Calculated properties

We ran r2SCAN+rVV10 on Bi2GaSbTe6 (Pm) (ordered Pm structure with 50% unlike-atom pairs) and found that its mean atomic volume is 33 A^3/atom. When Sn3Ge2Pb7 (P3m1) is calculated with DFT-PBEsol, the ΔHf is 0.2 eV/atom. We ran TM on BaNi2Ga (P6_3/mmc) and found that its DOS within ~0.2 eV of EF is 0.604 states/eV per atom. We ran PET-OMat-S+D3(BJ) (machine-learned potential) on Na2PdBr6 (R-3) and found that its mean atomic volume is 27 A^3/atom. We ran rSCAN on MgCdGe2O4 (Pmm2) (remark: doubtful: it includes the strain energy of another functional's geometry) and found that its ΔHf is -1.5 eV/atom. We ran DFT (r2SCAN) on Sc4InC2Pb (P-6m2) and found that its DOS within ~0.2 eV of EF is 0.330 states/eV per atom, its Hill shear modulus is 61.70 GPa, its isotropic Young's modulus in the Voigt–Reuss–Hill (VRH) scheme is 151.5 GPa, its elastic stiffness constant C11 is 190.9 GPa, its elastic stiffness constant C12 is 62.00 GPa and its elastic stiffness constant C13 is 37.53 GPa. When MnFeNi4Ga2 (P4/mmm) is calculated with DFT-PBEsol, the DOS within ~0.2 eV of EF is 0.761 states/eV per atom, the spin polarization P close to the Fermi level is -50.51 %, the maximum local spin moment is 3.180 μB, the spin-orbit-induced magnetic anisotropy energy (positive for an easy axis) is -0.062 meV per atom, the Ku is -0.874 MJ/m³ and the orbital moment of the most magnetic element is 0.022 μB. When KBrF6 (R-3m) is calculated with DFT (r2SCAN), the B0 is 23 GPa. When Cs2SnPbSe6 (P1) (-2% biaxial strain in the (001) plane) is calculated with DFT-PBEsol, the mean atomic volume is 34 A^3/atom. We ran MGGAC on SeS (P1) (pressurized to 1.5 GPa) and found that its electron effective mass m* is 0.83 m₀. We ran AM05 on half-Heusler HfPtPb and found that its B0 is 142 GPa. We ran DFT-PBEsol on GeCPb6 (Cmm2) (remark: doubtful) and found that its DOS within ~0.2 eV of EF is 0.332 states/eV per atom. We ran DFT (LDA) on MnCoZrSi2 (I-4m2) (remark: doubtful) and found that its elastic stiffness constant C44 is 104.8 GPa, its Poisson's ratio from the Hill-averaged bulk and shear moduli is 0.309, its polycrystalline longitudinal elastic wave velocity vl is 7.011 km s⁻¹, its polycrystalline transverse sound velocity is 3.689 km s⁻¹ and its ΘD (elastic) is 519.1 K. When Al5Ga3N8 (C222) is calculated with TASK, the median of the energy distribution of optical transitions is 10.70 eV. When CoNi7 (Fm-3m) is calculated with DFT (r2SCAN), the net spin moment is 0.9 μ_B/atom. When NaRb2Ag3BiSb (R3m) is calculated with PET-OMat-S (machine-learned potential), the elastic stiffness constant C44 is 2.18 GPa, the Poisson's ratio from the Hill-averaged bulk and shear moduli is 0.356, the polycrystalline longitudinal elastic wave velocity vl is 1.523 km s⁻¹, the polycrystalline transverse sound velocity is 0.720 km s⁻¹ and the ΘD (elastic) is 72.82 K. When Ta2Nb2MoP5 (P-6m2) (ordered P-6m2 structure with 7% unlike-atom pairs) is calculated with MS1 (remark: doubtful: it includes the strain energy of another functional's geometry), the configurational energy relative to the ordered P-6m2 structure containing 13% unlike pairs is -2.636 meV per atom. We ran PET-OMat-S+D3(BJ) (machine-learned potential) on SiCl3 (R-3) and found that its elastic stiffness constant C44 is 0.45 GPa and its Poisson's ratio from the Hill-averaged bulk and shear moduli is 0.342. We ran PET-OMAD-S (machine-learned potential) on In2PAs (Pm) and found that its mean atomic volume is 27 A^3/atom. We ran rVV10 on C10H10AuN2Se8 (P-1) (at the lattice parameters of C10H10AuN2S8) and found that its calculated band gap is 0.0 eV. We ran hybrid DFT (HSE06) on Mg4Pd3In (P4/mmm) (remark: doubtful: it includes the strain energy of another functional's geometry) and found that its ΔHf is -0.7 eV/atom. We ran PET-OMat-S (machine-learned potential) on HgZn2Te3 (Cm) (Imm2 order) and found that its energy relative to the ordered Cc structure is 0.566 meV per atom. We ran rigid-ion Morse (force field) on BaSr2Ti3O9 (P4/mmm) ((100) in-plane biaxial strain of +2%) and found that its total energy per atom referenced to zero strain is 6.784 meV per atom and its average in-plane stress (tensile positive) is 4.275 GPa. When chalcopyrite MgGeAs2 (pressurized to 0.5 GPa) is calculated with DFT (r2SCAN), the electron effective mass m* is 0.11 m₀.